crystal & symmetry & method & result \\
\hline
HgTa2O6 & P-31m & HSE06 & calculated direct band gap 3.85 eV \\
B8O11Cl2 & Cmc21 & r²SCAN & heat of formation -2.3 eV atom⁻¹ \\